First-principles data

crystal, case, theory, remark, result
the gas-phase silylation SiHCl3 + SiHCl3 → SiHCl2SiCl3 + HCl, -, transition-state theory with Eckart tunneling on PW6B95-D3(BJ)//ωB97X-D3(BJ), not checked against measurements, "log10 of the rate constant in cm³ molecule⁻¹ s⁻¹ (100 °C, high-pressure limit) -51.1; log10 of the rate constant in cm³ molecule⁻¹ s⁻¹ (200 °C, high-pressure limit) -43.4; log10 of the rate constant in cm³ molecule⁻¹ s⁻¹ (300 °C, high-pressure limit) -38.3; log10 of the rate constant in cm³ molecule⁻¹ s⁻¹ (400 °C, high-pressure limit) -34.7"
gas-phase reaction MoOF4 + Si(NH2)(OSiH3)3 → Mo(OSi(OSiH3)3)(NH2)F4, second reactant: a molecular model of an amino group on oxide; surface modeled: silicon oxynitride, transition-state theory with Eckart tunneling on PBE0-D3(BJ)//ωB97X-D3(BJ), not checked against measurements, "log10 of the rate constant in cm³ molecule⁻¹ s⁻¹ (100 °C, high-pressure limit) -28.9; log10 of the rate constant in cm³ molecule⁻¹ s⁻¹ (200 °C, high-pressure limit) -26.3; log10 of the rate constant in cm³ molecule⁻¹ s⁻¹ (300 °C, high-pressure limit) -24.6; log10 of the rate constant in cm³ molecule⁻¹ s⁻¹ (400 °C, high-pressure limit) -23.3"
gas-phase CH3CH2I activation by RhCl(PF3)2 through oxidative addition to yield Rh(C2H5)ClI(PF3)2, -, transition-state theory with Eckart tunneling on ωB97M-V//ωB97X-D3(BJ), this method missed its lab check on rates; may be far slower at low pressure; backside and radical paths weren't searched, "log10 of the rate constant in cm³ molecule⁻¹ s⁻¹ (100 °C, high-pressure limit) -17.1; log10 of the rate constant in cm³ molecule⁻¹ s⁻¹ (200 °C, high-pressure limit) -16.8; log10 of the rate constant in cm³ molecule⁻¹ s⁻¹ (300 °C, high-pressure limit) -16.6; log10 of the rate constant in cm³ molecule⁻¹ s⁻¹ (400 °C, high-pressure limit) -16.4"
gas-phase reaction HCl + cyclo[CH2SiH2CH2SiH2] → CH3SiH2CH2SiH2Cl, second reactant: a molecular model of a carbosilane ring of two Si; surface modeled: a low-k organosilicate, transition-state theory with Eckart tunneling on PW6B95-D3(BJ)//ωB97X-D3(BJ), not checked against measurements, "log10 of the rate constant in cm³ molecule⁻¹ s⁻¹ (100 °C, high-pressure limit) -28.0; log10 of the rate constant in cm³ molecule⁻¹ s⁻¹ (200 °C, high-pressure limit) -24.7; log10 of the rate constant in cm³ molecule⁻¹ s⁻¹ (300 °C, high-pressure limit) -22.6; log10 of the rate constant in cm³ molecule⁻¹ s⁻¹ (400 °C, high-pressure limit) -21.0"
gas-phase reaction CoCp(CO) + Si(OH)(CH3)(OSiH3)2 → CoH(OSi(CH3)(OSiH3)2)Cp(CO), second reactant: a molecular model of a silanol beside a methyl; surface modeled: a low-k organosilicate, transition-state theory with Eckart tunneling on ωB97M-V//ωB97X-D3(BJ), "not checked against measurements; needs a change of spin, so may be far slower", "log10 of the rate constant in cm³ molecule⁻¹ s⁻¹ (100 °C, singlet path, high-pressure limit) -29.3; log10 of the rate constant in cm³ molecule⁻¹ s⁻¹ (200 °C, singlet path, high-pressure limit) -26.9; log10 of the rate constant in cm³ molecule⁻¹ s⁻¹ (300 °C, singlet path, high-pressure limit) -25.4; log10 of the rate constant in cm³ molecule⁻¹ s⁻¹ (400 °C, singlet path, high-pressure limit) -24.2"
gas-phase abstraction Rh(C2H4)2(acac) + OH → Rh(CH3C(O)CHC(CH2)O)(C2H4)2 + H2O, acac: acetylacetonate, transition-state theory with Eckart tunneling on ωB97M-V//ωB97X-D3(BJ), not checked against measurements, "log10 of the rate constant in cm³ molecule⁻¹ s⁻¹ (100 °C, high-pressure limit) -13.1; log10 of the rate constant in cm³ molecule⁻¹ s⁻¹ (200 °C, high-pressure limit) -13.0; log10 of the rate constant in cm³ molecule⁻¹ s⁻¹ (300 °C, high-pressure limit) -12.9; log10 of the rate constant in cm³ molecule⁻¹ s⁻¹ (400 °C, high-pressure limit) -12.8"
the gas-phase reaction CH3C(O)OH + SiH(NH2)3 → H2 + Si(NH2)3(OC(O)(CH3)), second reactant: a molecular model of a hydride on nitride; surface modeled: silicon nitride, transition-state theory with Eckart tunneling on ωB97M-V//ωB97X-D3(BJ), not checked against measurements, "log10 of the rate constant in cm³ molecule⁻¹ s⁻¹ (100 °C, high-pressure limit) -25.8; log10 of the rate constant in cm³ molecule⁻¹ s⁻¹ (200 °C, high-pressure limit) -23.7; log10 of the rate constant in cm³ molecule⁻¹ s⁻¹ (300 °C, high-pressure limit) -22.3; log10 of the rate constant in cm³ molecule⁻¹ s⁻¹ (400 °C, high-pressure limit) -21.3"
metathesis reaction Si(CH3)4 + AlCl3 → SiCl(CH3)3 + Al(CH3)Cl2 in the gas phase, -, transition-state theory with Eckart tunneling on PW6B95-D3(BJ)//ωB97X-D3(BJ), not checked against measurements, "log10 of the rate constant in cm³ molecule⁻¹ s⁻¹ (100 °C, high-pressure limit) -27.9; log10 of the rate constant in cm³ molecule⁻¹ s⁻¹ (200 °C, high-pressure limit) -25.0; log10 of the rate constant in cm³ molecule⁻¹ s⁻¹ (300 °C, high-pressure limit) -23.2; log10 of the rate constant in cm³ molecule⁻¹ s⁻¹ (400 °C, high-pressure limit) -21.8"
the gas-phase reaction Ru(chd)(CO)2 + SiF(OH)(OSiH3)2 → RuH(OSiF(OSiH3)2)(chd)(CO)2, "second reactant: a molecular model of a silanol beside a fluoride; surface modeled: silica; chd: 1,3-cyclohexadiene", transition-state theory with Eckart tunneling on r2SCAN-D4//ωB97X-D3(BJ), "not checked against measurements; part of the path wasn't followed, so the barrier may be higher", "log10 of the rate constant in cm³ molecule⁻¹ s⁻¹ (100 °C, high-pressure limit) -25.1; log10 of the rate constant in cm³ molecule⁻¹ s⁻¹ (200 °C, high-pressure limit) -23.6; log10 of the rate constant in cm³ molecule⁻¹ s⁻¹ (300 °C, high-pressure limit) -22.6; log10 of the rate constant in cm³ molecule⁻¹ s⁻¹ (400 °C, high-pressure limit) -21.8"
gas-phase reaction between NbCl5 and CH3 yielding NbCl4 and CH3Cl by abstraction, -, transition-state theory with Eckart tunneling on PW6B95-D3(BJ)//ωB97X-D3(BJ), not checked against measurements, "log10 of the rate constant in cm³ molecule⁻¹ s⁻¹ (100 °C, high-pressure limit) -13.6; log10 of the rate constant in cm³ molecule⁻¹ s⁻¹ (200 °C, high-pressure limit) -13.4; log10 of the rate constant in cm³ molecule⁻¹ s⁻¹ (300 °C, high-pressure limit) -13.2; log10 of the rate constant in cm³ molecule⁻¹ s⁻¹ (400 °C, high-pressure limit) -13.0"
"gas-phase exchange reaction of nickel acetylacetonate, Ni(acac)2, with AlH3 yielding NiH(acac) and AlH2(acac)", acac: acetylacetonate, transition-state theory with Eckart tunneling on PBE0-D3(BJ)//ωB97X-D3(BJ), "not checked against measurements; in ωB97M-V at 300 °C it's limited by collisions, so only an upper bound; a ground state's spin is unsure; overstated, as the saddle lies below the reactants", "log10 of the rate constant in cm³ molecule⁻¹ s⁻¹ (100 °C, high-pressure limit) -9.4; log10 of the rate constant in cm³ molecule⁻¹ s⁻¹ (200 °C, high-pressure limit) -9.3; log10 of the rate constant in cm³ molecule⁻¹ s⁻¹ (300 °C, high-pressure limit) -9.3; log10 of the rate constant in cm³ molecule⁻¹ s⁻¹ (400 °C, high-pressure limit) -9.2"
gas-phase ligand exchange MoO2Cl2 + Al(N(CH3)2)3 → MoO2(N(CH3)2)Cl + Al(N(CH3)2)2Cl, -, transition-state theory with Eckart tunneling on ωB97M-V//ωB97X-D3(BJ), "not checked against measurements; overstated, as the saddle lies below the reactants; the pair may be trapped as a complex", "log10 of the rate constant in cm³ molecule⁻¹ s⁻¹ (100 °C, high-pressure limit) -9.7; log10 of the rate constant in cm³ molecule⁻¹ s⁻¹ (200 °C, high-pressure limit) -10.6; log10 of the rate constant in cm³ molecule⁻¹ s⁻¹ (300 °C, high-pressure limit) -11.6; log10 of the rate constant in cm³ molecule⁻¹ s⁻¹ (400 °C, high-pressure limit) -12.3"
the gas-phase ligand exchange IrCl(CO)3 + Zn(C2H5)2 → Ir(C2H5)(CO)3 + Zn(C2H5)Cl, -, transition-state theory with Eckart tunneling on r2SCAN-D4//ωB97X-D3(BJ), "not checked against measurements; overstated, as the saddle lies below the reactants", "log10 of the rate constant in cm³ molecule⁻¹ s⁻¹ (100 °C, high-pressure limit) -13.0; log10 of the rate constant in cm³ molecule⁻¹ s⁻¹ (200 °C, high-pressure limit) -13.7; log10 of the rate constant in cm³ molecule⁻¹ s⁻¹ (300 °C, high-pressure limit) -14.1; log10 of the rate constant in cm³ molecule⁻¹ s⁻¹ (400 °C, high-pressure limit) -14.4"
gas-phase reaction between MoOF4 and CH3 yielding MoOF3 and CH3F by abstraction, -, transition-state theory with Eckart tunneling on ωB97M-V//ωB97X-D3(BJ), not checked against measurements, "log10 of the rate constant in cm³ molecule⁻¹ s⁻¹ (100 °C, high-pressure limit) -18.2; log10 of the rate constant in cm³ molecule⁻¹ s⁻¹ (200 °C, high-pressure limit) -16.9; log10 of the rate constant in cm³ molecule⁻¹ s⁻¹ (300 °C, high-pressure limit) -16.1; log10 of the rate constant in cm³ molecule⁻¹ s⁻¹ (400 °C, high-pressure limit) -15.5"
metathesis reaction SiCl4 + Si2H6 → SiHCl3 + SiH3SiH2Cl in the gas phase, -, transition-state theory with Eckart tunneling on PBE0-D3(BJ)//ωB97X-D3(BJ), not checked against measurements, "log10 of the rate constant in cm³ molecule⁻¹ s⁻¹ (100 °C, high-pressure limit) -37.0; log10 of the rate constant in cm³ molecule⁻¹ s⁻¹ (200 °C, high-pressure limit) -32.1; log10 of the rate constant in cm³ molecule⁻¹ s⁻¹ (300 °C, high-pressure limit) -28.9; log10 of the rate constant in cm³ molecule⁻¹ s⁻¹ (400 °C, high-pressure limit) -26.7"
protonolysis reaction NbF5 + (CH3)3CNH2 → Nb((CH3)3CNH)F4 + HF in the gas phase, -, transition-state theory with Eckart tunneling on r2SCAN-D4//ωB97X-D3(BJ), the same calculation in ωB97M-V missed its lab check on rates; the pair may be trapped as a complex, "log10 of the rate constant in cm³ molecule⁻¹ s⁻¹ (100 °C, high-pressure limit) -20.2; log10 of the rate constant in cm³ molecule⁻¹ s⁻¹ (200 °C, high-pressure limit) -18.9; log10 of the rate constant in cm³ molecule⁻¹ s⁻¹ (300 °C, high-pressure limit) -18.1; log10 of the rate constant in cm³ molecule⁻¹ s⁻¹ (400 °C, high-pressure limit) -17.4"
gas-phase reaction HfCp2Cl2 + SiH3OH → Hf(OSiH3)Cp2Cl + HCl, "second reactant: a molecular model of a lone silanol, in its smallest model; surface modeled: silica", transition-state theory with Eckart tunneling on PBE0-D3(BJ)//ωB97X-D3(BJ), not checked against measurements, "log10 of the rate constant in cm³ molecule⁻¹ s⁻¹ (100 °C, high-pressure limit) -16.0; log10 of the rate constant in cm³ molecule⁻¹ s⁻¹ (200 °C, high-pressure limit) -15.8; log10 of the rate constant in cm³ molecule⁻¹ s⁻¹ (300 °C, high-pressure limit) -15.7; log10 of the rate constant in cm³ molecule⁻¹ s⁻¹ (400 °C, high-pressure limit) -15.6"
gas-phase abstraction Ru(EtCp)(dmpd) + H → Ru(cyclo[C(CHCH3)CHCHCHCH])(dmpd) + H2, "dmpd: 2,4-dimethylpentadienyl", transition-state theory with Eckart tunneling on PBE0-D3(BJ)//ωB97X-D3(BJ), not checked against measurements, "log10 of the rate constant in cm³ molecule⁻¹ s⁻¹ (100 °C, high-pressure limit) -12.3; log10 of the rate constant in cm³ molecule⁻¹ s⁻¹ (200 °C, high-pressure limit) -12.0; log10 of the rate constant in cm³ molecule⁻¹ s⁻¹ (300 °C, high-pressure limit) -11.8; log10 of the rate constant in cm³ molecule⁻¹ s⁻¹ (400 °C, high-pressure limit) -11.6"
gas-phase reaction WCl5 + Si(NH2)(OSiH3)3 → W(NH2)Cl4 + SiCl(OSiH3)3, second reactant: a molecular model of an amino group on oxide; surface modeled: silicon oxynitride, transition-state theory with Eckart tunneling on PW6B95-D3(BJ)//ωB97X-D3(BJ), "not checked against measurements; overstated, as the saddle lies below the reactants; strong spin-orbit coupling is left out", "log10 of the rate constant in cm³ molecule⁻¹ s⁻¹ (100 °C, high-pressure limit) -16.5; log10 of the rate constant in cm³ molecule⁻¹ s⁻¹ (200 °C, high-pressure limit) -16.6; log10 of the rate constant in cm³ molecule⁻¹ s⁻¹ (300 °C, high-pressure limit) -16.6; log10 of the rate constant in cm³ molecule⁻¹ s⁻¹ (400 °C, high-pressure limit) -16.6"
gas-phase reaction MoCl5 + HOSiH2OSiH2OH → Mo(OSiH2OSiH2OH)Cl4 + HCl, path: proton relay through the neighboring OH; second reactant: a molecular model of a pair of neighbouring silanols; surface modeled: silica, transition-state theory with Eckart tunneling on ωB97M-V//ωB97X-D3(BJ), "not checked against measurements; the direct proton transfer may be lower; overstated, as the saddle lies below the reactants", "log10 of the rate constant in cm³ molecule⁻¹ s⁻¹ (100 °C, high-pressure limit) -15.3; log10 of the rate constant in cm³ molecule⁻¹ s⁻¹ (200 °C, high-pressure limit) -15.7; log10 of the rate constant in cm³ molecule⁻¹ s⁻¹ (300 °C, high-pressure limit) -15.9; log10 of the rate constant in cm³ molecule⁻¹ s⁻¹ (400 °C, high-pressure limit) -16.1"
gas-phase reaction RuO4 + cyclo[NHSiH2NHSiH2] → RuO3(cyclo[NSiH2NHSiH2])(OH), second reactant: a molecular model of a silazane ring of two Si; surface modeled: silicon nitride, transition-state theory with Eckart tunneling on ωB97M-V//ωB97X-D3(BJ), not checked against measurements; a structure keeps a stray imaginary mode; spin-contaminated, "log10 of the rate constant in cm³ molecule⁻¹ s⁻¹ (100 °C, high-pressure limit) -33.2; log10 of the rate constant in cm³ molecule⁻¹ s⁻¹ (200 °C, high-pressure limit) -29.2; log10 of the rate constant in cm³ molecule⁻¹ s⁻¹ (300 °C, high-pressure limit) -26.5; log10 of the rate constant in cm³ molecule⁻¹ s⁻¹ (400 °C, high-pressure limit) -24.6"
gas-phase ligand exchange Pt(acac)2 + BH3 → PtH(acac) + BH2OC(CH3)(CHC(CH3)(O)), acac: acetylacetonate, transition-state theory with Eckart tunneling on ωB97M-V//ωB97X-D3(BJ), not checked against measurements; the pair may be trapped as a complex, "log10 of the rate constant in cm³ molecule⁻¹ s⁻¹ (100 °C, high-pressure limit) -17.4; log10 of the rate constant in cm³ molecule⁻¹ s⁻¹ (200 °C, high-pressure limit) -16.5; log10 of the rate constant in cm³ molecule⁻¹ s⁻¹ (300 °C, high-pressure limit) -15.9; log10 of the rate constant in cm³ molecule⁻¹ s⁻¹ (400 °C, high-pressure limit) -15.5"
the gas-phase reaction HfCpCl3 + cyclo[OSiH2OSiH2] → Hf(OSiH2OSiH2(cyclo[CHCHCHCHCH]))Cl3, second reactant: a molecular model of a siloxane ring of two Si; surface modeled: silica, transition-state theory with Eckart tunneling on PBE0-D3(BJ)//ωB97X-D3(BJ), not checked against measurements, "log10 of the rate constant in cm³ molecule⁻¹ s⁻¹ (100 °C, high-pressure limit) -24.4; log10 of the rate constant in cm³ molecule⁻¹ s⁻¹ (200 °C, high-pressure limit) -22.5; log10 of the rate constant in cm³ molecule⁻¹ s⁻¹ (300 °C, high-pressure limit) -21.2; log10 of the rate constant in cm³ molecule⁻¹ s⁻¹ (400 °C, high-pressure limit) -20.3"
the gas-phase oxidative addition Rh(C2H4)Cp + NH3 → RhH(C2H4)(NH2)Cp, -, transition-state theory with Eckart tunneling on CCSD(T)//ωB97X-D3(BJ), "the same calculation in ωB97M-V missed its lab check on rates; may be far slower at low pressure; its basis overbinds saddles with such heavy atoms, so the barrier is probably too low", "log10 of the rate constant in cm³ molecule⁻¹ s⁻¹ (100 °C, high-pressure limit) -16.4; log10 of the rate constant in cm³ molecule⁻¹ s⁻¹ (200 °C, high-pressure limit) -15.8; log10 of the rate constant in cm³ molecule⁻¹ s⁻¹ (300 °C, high-pressure limit) -15.4; log10 of the rate constant in cm³ molecule⁻¹ s⁻¹ (400 °C, high-pressure limit) -15.0"
reaction of NbI5 with SiH4 to form Nb(SiH3)I4 and HI in the gas phase, -, transition-state theory with Eckart tunneling on ωB97M-V//ωB97X-D3(BJ), not checked against measurements, "log10 of the rate constant in cm³ molecule⁻¹ s⁻¹ (100 °C, high-pressure limit) -26.2; log10 of the rate constant in cm³ molecule⁻¹ s⁻¹ (200 °C, high-pressure limit) -23.5; log10 of the rate constant in cm³ molecule⁻¹ s⁻¹ (300 °C, high-pressure limit) -21.7; log10 of the rate constant in cm³ molecule⁻¹ s⁻¹ (400 °C, high-pressure limit) -20.4"
metathesis reaction SiHCl3 + AlH(CH3)2 → SiH2Cl2 + Al(CH3)2Cl in the gas phase, -, transition-state theory with Eckart tunneling on PW6B95-D3(BJ)//ωB97X-D3(BJ), "not checked against measurements; overstated, as the saddle lies below the reactants", "log10 of the rate constant in cm³ molecule⁻¹ s⁻¹ (100 °C, high-pressure limit) -14.0; log10 of the rate constant in cm³ molecule⁻¹ s⁻¹ (200 °C, high-pressure limit) -14.2; log10 of the rate constant in cm³ molecule⁻¹ s⁻¹ (300 °C, high-pressure limit) -14.3; log10 of the rate constant in cm³ molecule⁻¹ s⁻¹ (400 °C, high-pressure limit) -14.3"
gas-phase conversion of SiF4 to SiF3NHNH2 via protonolysis by N2H4 with release of HF, -, transition-state theory with Eckart tunneling on CCSD(T)//ωB97X-D3(BJ), the same calculation in ωB97M-V missed its lab check on rates, "log10 of the rate constant in cm³ molecule⁻¹ s⁻¹ (100 °C, high-pressure limit) -30.0; log10 of the rate constant in cm³ molecule⁻¹ s⁻¹ (200 °C, high-pressure limit) -26.5; log10 of the rate constant in cm³ molecule⁻¹ s⁻¹ (300 °C, high-pressure limit) -24.2; log10 of the rate constant in cm³ molecule⁻¹ s⁻¹ (400 °C, high-pressure limit) -22.6"
metathesis reaction TiF4 + SiH2Cl2 → TiHF3 + SiHCl2F in the gas phase, -, transition-state theory with Eckart tunneling on ωB97M-V//ωB97X-D3(BJ), not checked against measurements, "log10 of the rate constant in cm³ molecule⁻¹ s⁻¹ (100 °C, high-pressure limit) -27.9; log10 of the rate constant in cm³ molecule⁻¹ s⁻¹ (200 °C, high-pressure limit) -25.1; log10 of the rate constant in cm³ molecule⁻¹ s⁻¹ (300 °C, high-pressure limit) -23.2; log10 of the rate constant in cm³ molecule⁻¹ s⁻¹ (400 °C, high-pressure limit) -21.9"
the gas-phase ligand exchange Rh(acac)(cod) + Si2H6 → RhH(cod) + CH3C(O)CHC(CH3)OSiH2SiH3, "acac: acetylacetonate, cod: 1,5-cyclooctadiene", transition-state theory with Eckart tunneling on PBE0-D3(BJ)//ωB97X-D3(BJ), not checked against measurements, "log10 of the rate constant in cm³ molecule⁻¹ s⁻¹ (100 °C, high-pressure limit) -28.1; log10 of the rate constant in cm³ molecule⁻¹ s⁻¹ (200 °C, high-pressure limit) -23.8; log10 of the rate constant in cm³ molecule⁻¹ s⁻¹ (300 °C, high-pressure limit) -21.8; log10 of the rate constant in cm³ molecule⁻¹ s⁻¹ (400 °C, high-pressure limit) -20.7"
the gas-phase ligand exchange HfI4 + Si2H6 → HfHI3 + SiH3SiH2I, -, transition-state theory with Eckart tunneling on PW6B95-D3(BJ)//ωB97X-D3(BJ), not checked against measurements, "log10 of the rate constant in cm³ molecule⁻¹ s⁻¹ (100 °C, high-pressure limit) -25.7; log10 of the rate constant in cm³ molecule⁻¹ s⁻¹ (200 °C, high-pressure limit) -23.3; log10 of the rate constant in cm³ molecule⁻¹ s⁻¹ (300 °C, high-pressure limit) -21.7; log10 of the rate constant in cm³ molecule⁻¹ s⁻¹ (400 °C, high-pressure limit) -20.6"
gas-phase protolysis RhCp(CO)2 + CH3OH → Rh(CH3O)(CO)2 + CpH, -, transition-state theory with Eckart tunneling on PW6B95-D3(BJ)//ωB97X-D3(BJ), the same calculation in ωB97M-V missed its lab check on rates, "log10 of the rate constant in cm³ molecule⁻¹ s⁻¹ (100 °C, high-pressure limit) -33.2; log10 of the rate constant in cm³ molecule⁻¹ s⁻¹ (200 °C, high-pressure limit) -28.0; log10 of the rate constant in cm³ molecule⁻¹ s⁻¹ (300 °C, high-pressure limit) -25.1; log10 of the rate constant in cm³ molecule⁻¹ s⁻¹ (400 °C, high-pressure limit) -23.5"
gas-phase abstraction Pt(MeCp)(CH3)3 + NH2 → Pt(cyclo[C(CH2)CHCHCHCH])(CH3)3 + NH3, -, transition-state theory with Eckart tunneling on ωB97M-V//ωB97X-D3(BJ), not checked against measurements, "log10 of the rate constant in cm³ molecule⁻¹ s⁻¹ (100 °C, high-pressure limit) -16.8; log10 of the rate constant in cm³ molecule⁻¹ s⁻¹ (200 °C, high-pressure limit) -16.3; log10 of the rate constant in cm³ molecule⁻¹ s⁻¹ (300 °C, high-pressure limit) -15.8; log10 of the rate constant in cm³ molecule⁻¹ s⁻¹ (400 °C, high-pressure limit) -15.5"